Calculated properties

formula, symmetry, theory, remark, heat of formation [eV per atom]
Al2Cu2SSe3, Pm, PBEsol, -, -0.52
AlB2N2P, I-4m2, PET-OMAD-S+D3(BJ) (machine-learned potential), -, -0.71
AgAu2Sn, P4/mmm, HSE06, doubtful: it includes the strain energy of another functional's geometry, -0.06
AuAg2In, I-4m2, PET-OMat-S (machine-learned potential), -, -0.11